{"compound": "decomposition of surface-bound SiHCl to surface-bound SiH and chlorine adatom on W(110)", "method": "rev-vdW-DF2", "remark": "this method missed its lab check", "activation energy (E_a) relative to the adsorbed reactant state [eV]": 0.45}
{"compound": "scission of SiICH3* into SiCH3* and I* on the (011) face of PtSi terminated by Si (axes b < a < c)", "method": "r2SCAN+rVV10//rev-vdW-DF2", "remark": "the same calculation in rev-vdW-DF2 missed its lab check", "activation energy (E_a) relative to the adsorbed reactant state [eV]": 0.23}
{"compound": "CH3NC* dissociation to CH2NC* + H* on the CoSi(100) surface exposing both Co and Si", "method": "rev-vdW-DF2", "remark": "this method missed its lab check", "activation energy (E_a) relative to the adsorbed reactant state [eV]": 1.05}
{"compound": "SiH3I(a) → SiH2I(a) + H(a) step on the C49-TiSi2(021) slab terminated by Si (bulk cell with a < c < b)", "method": "r2SCAN+rVV10//rev-vdW-DF2", "remark": "the same calculation in rev-vdW-DF2 missed its lab check; it probably has a faster way to split; further bonds break past the saddle", "activation energy (E_a) relative to the adsorbed reactant state [eV]": 0.00, "transition-state energy referenced to the vapor-phase reactant [eV]": -0.37}
{"compound": "CH3CH2CH2* decomposition to CH3CHCH2* + H* over Mo/N-terminated β-Mo2N(001)", "method": "RPBE//rev-vdW-DF2", "activation energy (E_a) relative to the adsorbed reactant state [eV]": 0.60}
{"compound": "decomposition of surface-bound SiH2F2 to surface-bound SiH2F and fluorine adatom on Mo(110)", "method": "RPBE//rev-vdW-DF2", "remark": "it probably has a faster way to split", "activation energy (E_a) relative to the adsorbed reactant state [eV]": 0.50, "transition-state energy referenced to the vapor-phase reactant [eV]": -0.93}
{"compound": "reaction Cu(acac)2* → Cu(acac)* + acac* on Al-terminated θ-CuAl2(001) precovered with 15.9 Al per nm²", "system": "1.83 nm² cell, acac: acetylacetonate", "method": "optB88-vdW//rev-vdW-DF2", "remark": "the same calculation in rev-vdW-DF2 missed its lab check on clean surfaces' barriers; a bond is so stretched that an adsorbate may be little more than its pieces; an adsorbed state may be short-lived; it may split as it lands; the saddle is mainly another motion than the bond's breaking", "activation energy (E_a) relative to the adsorbed reactant state [eV]": 0.01}
{"compound": "the reaction Ru(C2H5)Cp(CO)2* → RuCp(CO)2* + C2H5* on Ru(0001) precovered with 1.3 (Cp) per nm²", "system": "1.59 nm² cell", "method": "optB88-vdW//rev-vdW-DF2", "remark": "the same calculation in rev-vdW-DF2 missed its lab check on clean surfaces' barriers", "activation energy (E_a) relative to the adsorbed reactant state [eV]": 0.50, "transition-state energy referenced to the vapor-phase reactant [eV]": -2.20, "change in apparent activation energy relative to the clean surface, both measured from the gas phase [eV]": -0.04}
{"compound": "the reaction cyclo[CH2CH2CH2CH2CH]* → cyclo[CH2CH2CH2CHCH]* + H* on Rh(211)", "method": "rev-vdW-DF2", "remark": "this method missed its lab check", "activation energy (E_a) relative to the adsorbed reactant state [eV]": 0.05}
{"compound": "loss of SiI2 from cyclo[C(CH2CH3)(SiI2)CHCHCHCH](a) to give EtCp(a) + SiI2(a) on NiSi2 (Si-terminated (111) surface)", "method": "r2SCAN+rVV10//rev-vdW-DF2", "remark": "the same calculation in rev-vdW-DF2 missed its lab check; a reactant or product has no intact minimum", "activation energy (E_a) relative to the adsorbed reactant state [eV]": 1.08}
{"compound": "the reaction SiH2Cl2* → SiHCl2* + H* on Ni/Si-terminated NiSi(111) precovered with 2.6 Si per nm²", "system": "1.16 nm² cell", "method": "r2SCAN+rVV10//rev-vdW-DF2", "remark": "the same calculation in rev-vdW-DF2 missed its lab check on clean surfaces' barriers", "activation energy (E_a) relative to the adsorbed reactant state [eV]": 0.30, "E_TS − E(separately adsorbed products) [eV]": 1.14, "transition-state energy referenced to the vapor-phase reactant [eV]": -0.10}
{"compound": "the reaction Ta(NH3)Cl* → Ta(NH2)Cl* + H* on N-terminated ε-TaN(10-11)", "method": "rev-vdW-DF2", "remark": "this method missed its lab check", "activation energy (E_a) relative to the adsorbed reactant state [eV]": 0.52}
{"compound": "the reaction Ti(CH3CH(CH2)CH3)Cl3* → Ti(CH3C(CH2)CH3)Cl3* + H* on Al-terminated Al3Ti(110)", "method": "rev-vdW-DF2", "remark": "this method missed its lab check; further bonds break past the saddle", "activation energy (E_a) relative to the adsorbed reactant state [eV]": 0.74}
{"compound": "dissociation of adsorbed CH3I into CH3* and I* on Si-terminated t-MoSi2(112) (tetragonal)", "method": "optB88-vdW//rev-vdW-DF2", "remark": "the same calculation in rev-vdW-DF2 missed its lab check", "activation energy (E_a) relative to the adsorbed reactant state [eV]": 0.45, "transition-state energy referenced to the vapor-phase reactant [eV]": -0.12}
{"compound": "the reaction AlHBr* → AlH* + Br* on Al-terminated γ-TiAl(110)", "method": "optB88-vdW//rev-vdW-DF2", "remark": "the same calculation in rev-vdW-DF2 missed its lab check", "activation energy (E_a) relative to the adsorbed reactant state [eV]": 0.19}
{"compound": "surface decomposition of SiH2N(CH3)2* to SiHN(CH3)2* + H* on the Si termination of Mo5Si3(110)", "method": "RPBE//rev-vdW-DF2", "remark": "the barrier may be too low, as DFT didn't follow the whole path", "activation energy (E_a) relative to the adsorbed reactant state [eV]": 0.70}